dissociative electron capture by gaseous TeHCl to give TeH + Cl⁻ by PBE0-D3(BJ)//ωB97X-D3(BJ) (remark: not checked against measurements) → thermodynamic energy threshold E_thr at 0 K -1.01 eV
reaction HNO₃(g) + e⁻ → NO₂⁻(g) + OH(g), parent molecule: nitric acid by ωB97M-V//ωB97X-D3(BJ) (remark: not checked against measurements) → thermodynamic energy threshold E_thr at 0 K -0.17 eV
gas-phase dissociative ionization e⁻ + AlMePh → AlMe + Ph⁺ + 2 e⁻ by r²SCAN-D4//ωB97X-D3(BJ) (remark: not checked against measurements) → thermodynamic energy threshold E_thr at 0 K 10.65 eV
formation of the SiHCl⁺/Br⁻ ion pair in electron collisions with free SiHClBr molecules by B2GP-PLYP-D3(BJ)//ωB97X-D3(BJ) (remark: not checked against measurements) → thermodynamic energy threshold E_thr at 0 K 8.47 eV
gas-phase dissociative ionization e⁻ + IrCp(NH3) → IrCp⁺ + NH3 + 2 e⁻ by PBE0-D3(BJ)//ωB97X-D3(BJ) (remark: not checked against measurements) → thermodynamic energy threshold E_thr at 0 K 8.05 eV
dissociative electron capture by gaseous AlF₂(NH₂) to give AlF(NH₂) + F⁻ by ωB97M-V//ωB97X-D3(BJ) (remark: not checked against measurements) → thermodynamic energy threshold E_thr at 0 K 3.49 eV
gas-phase dissociative electron attachment e⁻ + AlH(NEtMe2) → Al(NEtMe2) + H⁻ by CCSD(T)//ωB97X-D3(BJ) (remark: not checked against measurements) → thermodynamic energy threshold E_thr at 0 K 2.43 eV
gas-phase dissociative electron attachment e⁻ + Ga(OMe)3 → Ga(OMe)2⁻ + OCH3 by r²SCAN-D4//ωB97X-D3(BJ) (remark: not checked against measurements) → thermodynamic energy threshold E_thr at 0 K 1.31 eV
gas-phase dissociative ionization e⁻ + tBu → Me2C=CH2⁺ + H + 2 e⁻, parent molecule: tert-butyl radical by CCSD(T)//ωB97X-D3(BJ) (remark: not checked against measurements) → thermodynamic energy threshold E_thr at 0 K 10.66 eV
the gas-phase dissociative electron attachment e⁻ + SiF3(SMe) → SiF2(SMe) + F⁻ by B2GP-PLYP-D3(BJ)//ωB97X-D3(BJ) (remark: not checked against measurements) → thermodynamic energy threshold E_thr at 0 K 3.44 eV
gas-phase dissociative ionization e⁻ + V(vinyl)Cl3 → V(vinyl)Cl2 + Cl⁺ + 2 e⁻ by ωB97M-V//ωB97X-D3(BJ) (remark: not checked against measurements) → thermodynamic energy threshold E_thr at 0 K 16.00 eV
gas-phase negative ion formation via e⁻ + WF₅ → WF₄⁻ + F by ωB97M-V//ωB97X-D3(BJ) (remark: not checked against measurements) → thermodynamic energy threshold E_thr at 0 K 2.55 eV
gas-phase dissociative ionization e⁻ + ZnEt(OSiH3) → ZnEt + SiH3O⁺ (rearranged) + 2 e⁻ by r²SCAN-D4//ωB97X-D3(BJ) (remark: not checked against measurements) → thermodynamic energy threshold E_thr at 0 K 10.82 eV
the gas-phase dissociative ionization e⁻ + Mo(PF3)4 → Mo(PF3)3 + PF3⁺ + 2 e⁻ by PBE0-D3(BJ)//ωB97X-D3(BJ) (remark: not checked against measurements) → thermodynamic energy threshold E_thr at 0 K 12.77 eV
the gas-phase dissociative ionization e⁻ + Os(OH) → Os⁺ + OH + 2 e⁻ by ωB97M-V//ωB97X-D3(BJ) (remark: not checked against measurements; includes a large, rough spin-orbit shift) → thermodynamic energy threshold E_thr at 0 K 12.10 eV
gas-phase dissociative ionization e⁻ + LaCl3(NHMe2) → LaCl2(NHMe2)⁺ + Cl + 2 e⁻ by B2GP-PLYP-D3(BJ)//ωB97X-D3(BJ) (remark: not checked against measurements) → thermodynamic energy threshold E_thr at 0 K 10.69 eV
formation of the GeH(CF₃)⁺/H⁻ ion pair in electron collisions with free GeH₂(CF₃) molecules by r²SCAN-D4//ωB97X-D3(BJ) (remark: not checked against measurements) → thermodynamic energy threshold E_thr at 0 K 11.04 eV
gas-phase dissociative electron attachment e⁻ + HfCp2(OH)2 → HfCp2(OH) + OH⁻ by ωB97M-V//ωB97X-D3(BJ) (remark: not checked against measurements) → thermodynamic energy threshold E_thr at 0 K 3.15 eV
gas-phase negative ion formation via e⁻ + SiH₃Br → SiH₃⁻ + Br by ωB97M-V//ωB97X-D3(BJ) (remark: not checked against measurements) → thermodynamic energy threshold E_thr at 0 K 2.46 eV
gas-phase dissociative ionization e⁻ + SnHEt → SnEt⁺ + H + 2 e⁻ by CCSD(T)//ωB97X-D3(BJ) (remark: not checked against measurements) → thermodynamic energy threshold E_thr at 0 K 9.32 eV
reaction Co(SiH₃)(CO)₂(g) + e⁻ → Co(CO)₂⁻(g) + SiH₃(g) by ωB97M-V//ωB97X-D3(BJ) (remark: not checked against measurements; a ground state's spin is unsure; spin-contaminated) → thermodynamic energy threshold E_thr at 0 K 1.29 eV
gas-phase dissociative ionization e⁻ + ZrCl(OEt) → Zr(OEt)⁺ + Cl + 2 e⁻ by PBE0-D3(BJ)//ωB97X-D3(BJ) (remark: not checked against measurements; a ground state's spin is unsure) → thermodynamic energy threshold E_thr at 0 K 11.02 eV
OCH₂CF₃⁻ + AlCl₂ fragmentation channel in DEA to gaseous AlCl₂(OCH₂CF₃) by PBE0-D3(BJ)//ωB97X-D3(BJ) (remark: not checked against measurements) → thermodynamic energy threshold E_thr at 0 K 2.40 eV
the gas-phase dissociative electron attachment e⁻ + GaH2(NiPr2) → GaH(NiPr2) + H⁻ by B2GP-PLYP-D3(BJ)//ωB97X-D3(BJ) (remark: not checked against measurements) → thermodynamic energy threshold E_thr at 0 K 2.88 eV